an As dangling bond (backed by two Ga) with added H near the interface of Al2O3 on As-terminated GaAs(001), 0.7 Å into the GaAs from interface 1, the upper As-terminated (001) face of GaAs against Al2O3 | DFT-r2SCAN (remark: one site in one model; a lower structure may be missing; not checked against measurements) | binding energy (positive if bound) relative to interstitial H 7.3 Å into the GaAs (Fermi level at the VBM of GaAs) 0.74 eV | binding energy (positive if bound) relative to interstitial H 7.3 Å into the GaAs (Fermi level at mid-gap of GaAs) 1.59 eV | binding energy (positive if bound) relative to interstitial H 7.3 Å into the GaAs (Fermi level at the CBM of GaAs) 1.46 eV